α-quartz SiO$_{2}$, +2.4% shear, axes [11$\bar{2}$0] and [0001]
functional: DFT (r2SCAN)
median energy of the optical transitions: 14.30 eV
energy relative to the unstrained cell: 1.381 meV/atom
shear stress: 1.418 GPa

beta-NiC$_{2}$O$_{4}$
functional: hybrid DFT (HSE06)
remark: doubtful: the result may have an error that comes from the set-up or the analysis
median energy of the optical transitions: 12.33 eV

ordered Sn$_{0.5}$Si$_{2.5}$N$_{4}$ (Pm, No. 6), +2.25% shear, axes [010] and [001]
functional: DD-RSH-CAM
median energy of the optical transitions: 12.04 eV

InAl$_{3}$As$_{3}$P (Amm2, No. 38), +3% shear, axes [100] and [001]
functional: revTPSS
median energy of the optical transitions: 4.338 eV
energy relative to the unstrained cell: 3.100 meV/atom
shear stress: 1.405 GPa

ZnSiP$_{2}$ (Pna2$_{1}$, No. 33), uniaxial strain ∥ [100]: +1.5%, transverse dimensions constant
functional: DFT (r2SCAN)
median energy of the optical transitions: 4.797 eV
energy relative to the unstrained cell: 2.220 meV/atom
uniaxial stress, positive in tension: 2.624 GPa

CuAlS$_{2}$ (copper aluminum sulfide) (Cm, No. 8)
functional: DFT (r2SCAN)
median energy of the optical transitions: 6.266 eV
energy relative to the I-42d order: 121.4 meV/atom

MgTe (P42/mnm), +1% uniaxial strain along [100]
functional: DFT-PBEsol
median energy of the optical transitions: 4.904 eV
energy relative to the unstrained cell: 0.101 meV/atom
uniaxial stress, positive in tension: 0.122 GPa

CuPN$_{2}$ (I$\bar{4}$2d, No. 122), (001) plane strained biaxially by -1.2%
functional: DFT-PBEsol
median energy of the optical transitions: 7.109 eV
energy relative to the unstrained cell: 2.982 meV/atom
mean in-plane stress, positive in tension: -3.669 GPa

PbS (Cmcm)
functional: RS-DDH
median energy of the optical transitions: 3.694 eV

NaAlW2O8 (P-3m1), on the lattice of InAlW2O8
functional: DFT-PBEsol
median energy of the optical transitions: 7.925 eV

CsKTeF6 (P312)
functional: DFT-PBEsol
median energy of the optical transitions: 8.435 eV

Na$_{2}$TaVS$_{4}$ (sodium tantalum vanadium sulfide) (P$\bar{6}$, No. 174)
functional: hybrid DFT (HSE06)
remark: doubtful: two programs disagree under PBEsol
median energy of the optical transitions: 4.072 eV

post-perovskite MgGeO3 (Cmcm), +2% biaxial strain in the (100) plane, other dimensions held
functional: DFT (r2SCAN)
median energy of the optical transitions: 11.11 eV
energy relative to the unstrained cell: 9.781 meV/atom
mean in-plane stress, positive in tension: 8.781 GPa

Cd$_{2}$BiSbO$_{6}$ (R$\bar{3}$, No. 148), at the lattice parameters of Zn$_{2}$BiSbO$_{6}$
functional: DFT (r2SCAN)
median energy of the optical transitions: 7.725 eV

SeO$_{2}$ (P4$_{2}$/mbc, No. 135)
functional: mBEEF
median energy of the optical transitions: 7.181 eV

BeCu$_{2}$GeS$_{4}$ (C2, No. 5)
functional: DFT (r2SCAN)
median energy of the optical transitions: 5.458 eV

Y$_{2}$InGa$_{2}$N$_{5}$ (yttrium indium gallium nitride) (I4mm, No. 107)
functional: DFT-PBEsol
median energy of the optical transitions: 4.661 eV

LuScCu$_{2}$O$_{2}$Se$_{2}$ (P4mm, No. 99)
functional: DFT (r2SCAN)
median energy of the optical transitions: 5.532 eV

Xe (Fm$\bar{3}$m, No. 225)
functional: HLE16
median energy of the optical transitions: 12.32 eV

TeSe$_{3}$O$_{8}$ (Pm, No. 6), uniaxial [010] strain of -1%
functional: HSE06+BSE
median energy of the optical transitions: 6.385 eV

N (Immm), at 4.5 GPa
functional: LAK
median energy of the optical transitions: 11.49 eV

Ba2BiTaO6 (C2/m)
functional: TASK
median energy of the optical transitions: 8.283 eV

rhombohedral PbZrO$_{3}$ (R3c, No. 161)
functional: DFT (r2SCAN)
median energy of the optical transitions: 6.819 eV

K2NiF4-type Ca$_{2}$GeO$_{4}$ (I4/mmm, No. 139)
functional: MS0
median energy of the optical transitions: 9.902 eV

orthorhombic SiS$_{2}$, (010) plane strained biaxially by -1.5%
functional: rev-vdW-DF2
median energy of the optical transitions: 6.979 eV
energy relative to the unstrained cell: 2.290 meV/atom
mean in-plane stress, positive in tension: -0.958 GPa

O (Cmcm, No. 63)
functional: HLE17
median energy of the optical transitions: 2.488 eV

BeMg$_{2}$SeTe$_{2}$ (Imm2, No. 44), (010) plane strained biaxially by +1.2%
functional: DFT-PBEsol
median energy of the optical transitions: 5.061 eV
energy relative to the unstrained cell: 1.791 meV/atom
mean in-plane stress, positive in tension: 0.911 GPa

CaBaGeS4 (P2_1/m, monoclinic)
functional: TASK
median energy of the optical transitions: 7.864 eV

PbGaF5 (C2/c)
functional: SOGGA
median energy of the optical transitions: 8.714 eV

Bi2Se3 (P21/m)
functional: optPBE-vdW
median energy of the optical transitions: 2.729 eV

SrSbO$_{3}$ (C2/m, No. 12)
functional: TASK
median energy of the optical transitions: 7.223 eV

CdHgGe2P3As (P1)
functional: r²SCAN+rVV10
median energy of the optical transitions: 3.414 eV